ordered Sc0.125Al0.875N (space group Cm, no. 8), substitutional O impurity at the N site, ordered alloy, 2a site coordinated by 3 Al and 1 Sc at an average distance of 1.92 Å, chemical potentials set to those of the pure elements | r2SCAN with HSE06 band edges (remark: not checked against measurements) | E_form (EF at midgap): -2.79 eV | energetically most favorable charge state, Fermi level halfway between VBM and CBM: 1 e
gas-phase dissociative electron attachment e⁻ + BCl2(dmae) → BCl(dmae)⁻ (as loosely held pieces) + Cl, dmae: 2-dimethylaminoethoxo | B2GP-PLYP-D3(BJ)//ωB97X-D3(BJ) (remark: not checked against measurements) | reaction threshold energy from thermochemistry at 0 K: 4.40 eV
Pd monomer on W(110), unreacted with the surface | RPBE (remark: the same calculation in r2SCAN+rVV10 missed its lab check) | atomic binding energy to the surface, referenced to the atom in vacuum (positive if bound): 3.97 eV
InGaZnO4 in the amorphous phase, O atom (bonded to 2 In, 1 Ga and 1 Zn; 3.09 Å from the defect) at interstitial H (charge +1; as a hydroxyl; nearest metals Ga at 2.5 Å, Zn at 2.5 Å, Zn at 2.7 Å, Ga at 2.7 Å and Ga at 2.8 Å) | r2SCAN (remark: not checked against measurements; a learned potential made the glass; includes a lasting rearrangement of the glass; without the cell's charged background, about 0.2 eV higher per unit of positive charge; with the core hole its sign may differ) | O 1s BE shift (initial state only) vs. mean O BE of the defect-free film: 0.16 eV | change in the atom's initial-state O 1s binding energy on introducing the defect: 0.11 eV
α-cristobalite SiO2(101) with 4.9 single silanols per nm², reaction Hf-O-H* + Zr(NMe2)4 → Hf-O-Zr(NMe2)3* + HNMe2 (next cycle's ligand exchange; following O-H* + HfCl4 → O-HfCl3* + HCl and then O-HfCl3* + H2O → O-HfCl2(OH)* + HCl and then O-HfCl2(OH)* + H2O → O-HfCl(OH)2* + HCl and then O-HfCl(OH)2* + H2O → O-Hf(OH)3* + HCl; the grafted Hf is bonded to one O and one OH of the surface), 1.63 nm² cell | rev-vdW-DF2//r2SCAN+rVV10 (remark: not checked against measurements) | adsorption energy before reaction, E(adsorbed) − E(separated): -1.81 eV | ΔE_rxn from the separated reactants to the separated products: -1.37 eV | ΔE_rxn from the separated reactants to the separated products, at the most favourable site found: -1.57 eV | reaction energy from separated reactants to adsorbed products, before desorption: -2.62 eV | product desorption energy: 1.25 eV
gaseous ZnH(vinyl)⁻, doublet, anion of: hydrido(vinyl)zinc | ωB97X-D3(BJ) (remark: more diffuse functions might bind the anion more; the ion is at best metastable) | ZPVE: 1.224 eV | ω_min (harmonic): 110 1/cm | maximum harmonic wavenumber ν̃_max: 3139 1/cm
NiAl (space group Pm-3m, no. 221), Zr diffusion via vacancies, Al-site species + V_Al pair, chemical-potential range cut off by elemental precipitation or spontaneous vacancies, stability against other compounds not imposed | RPBE on r2SCAN geometries (remark: the same calculation in r2SCAN missed its lab check; an upper bound; diffusion in real samples may be far faster) | activation energy for diffusion including vacancy formation in the nickel-rich limit: 2.24 eV | activation energy for diffusion including vacancy formation in the aluminum-rich limit: 3.28 eV
conversion of RhCl(CO)2* + Al* to Rh(CO)2* + AlCl* over RhAl(110) with a mixed Al–Rh termination | optB88-vdW//rev-vdW-DF2 (remark: this method puts whole depositions too far uphill) | ΔE_rxn (species adsorbed separately): -1.55 eV
CH3C(C)N on Mo(321) | rev-vdW-DF2 | nearest surface Mo distance from adsorbate C: 2.14 Å | nearest surface Mo distance from adsorbate N: 1.94 Å | length of the longest C-C bond within the adsorbed species: 1.50 Å | C–H bond length in the adsorbate: 1.10 Å | C–N bond length in the adsorbate: 1.37 Å
amorphous In-Ga-Zn-O (In:Ga:Zn = 10:1:1), In atom (bonded to 4 O; to 5 O without the defect; 2.25 Å from the defect) at an O vacancy (charge 0; the missing O was bonded to 3 In; nearest metals In at 1.4 Å, In at 2.1 Å, In at 2.2 Å, In at 3.2 Å and In at 3.6 Å) | r2SCAN (remark: such values missed their lab check, which had only other elements; a learned potential made the glass) | ¹¹⁵In quadrupole coupling C_Q (eQV_zz/h): -280 MHz | EFG asymmetry parameter η: 0.29
dissociative electron attachment to gas-phase TaHF3 yielding H⁻ and TaF3 | r2SCAN-D4//ωB97X-D3(BJ) (remark: not checked against measurements) | reaction threshold energy from thermochemistry at 0 K: 2.08 eV
an O vacancy with added H near the interface of amorphous SiO2 on amorphous InGaZnO4, 0.3 Å into the amorphous SiO2 from interface 1 | TASK (remark: one site in one model; shallow levels aren't counted; the passivant doesn't stay bonded at the defect; its depth differs with its charge) | equilibrium charge state for EF = E_VBM of a-InGaZnO4: 3 e | defect charge state with the Fermi level at the conduction band edge of amorphous InGaZnO4: 1 e
an isolated pair of neutral Cu and Ta atoms, lowest electronic state found, the interaction energy over the bare nuclei's repulsion | scalar-relativistic r2SCAN (remark: not checked against measurements; lacks spin-orbit coupling, which matters here) | screening function φ(1 Å): 0.00468 | screening function φ(1.1 Å): 0.00312 | screening function φ(1.2 Å): 0.00207 | screening function φ(1.3 Å): 0.00137 | screening function φ(1.4 Å): 0.000895 | screening function φ(1.5 Å): 0.000567
the gas-phase dissociative electron attachment e⁻ + ZnMe(OMe) → Zn(OMe)⁻ + CH3 | PBE0-D3(BJ)//ωB97X-D3(BJ) (remark: not checked against measurements) | reaction threshold energy from thermochemistry at 0 K: 1.51 eV
the aqueous cleavage of the Si-O bond of Si(OH)2F-OSi(OH)3 (a cluster model of SiO2) by acid hydrolysis with H3O⁺, 3 further explicit waters, etchant at 1 mol/L, associative path | DLPNO-CCSD(T)/CBS//B3LYP-D4 plus ωB97M-V/SMD solvation (remark: this method missed its lab check; the change with temperature is unreliable; probably too high, as the hydronium must stay beside the bond) | log10 of the per-bond transition state theory rate in s⁻¹ at 80 °C in 1 M etchant: -2.7 | log10 of the per-bond transition state theory rate in s⁻¹ at 160 °C in 1 M etchant: -2.1
amorphous Al2O3/amorphous InGa3Zn2O8 heterostructure, O atom (bonded to 1 H at 0.98 Å and 2 Al at 1.78 to 1.87 Å; bonded to the added H; 2.4 Å into the amorphous Al2O3 from the interface) at an O vacancy with added 2 H (charge +4; 1.1 Å into the amorphous Al2O3 from the interface) in a stack | HSE06 (remark: one small model of the interface; includes a wider rearrangement of the stack; atoms move off their sites; the passivant doesn't stay bonded at the defect) | O IAO charge (ground state): -0.76 e